Simulation summary

* TiZrSe2Te2, freestanding sheet, on the lattice of HfZrSe2Te2: GGA-PBE mean distance to the closest neighbouring atom 2.704 Å, vertical distance between the top and bottom atoms 3.655 Å, avg. NN distance at the Ti site (6 neighbors) 2.689 Å
* tetragonal BaCaTi2O6 (P4/mmm, #123), +5.4% shear strain between [110] and [001]: GGA-PBE mean distance to the closest neighbouring atom 2.077 Å, shortest center-to-vertex distance in the Ti coordination polyhedron 1.894 Å, distance from titanium to the furthest atom in its first coordination sphere 2.064 Å